H-covered Si(001)-2×1, strained by +3.0% in its plane, reaction BH3(g) + H* → BH2* + H2(g) (exchange with a surface group; the two bonds swap partners) at a surface Si atom, 2.51 nm² cell | r2SCAN+rVV10 | B-Si bond length of the newly formed bond in the product 1.92 Å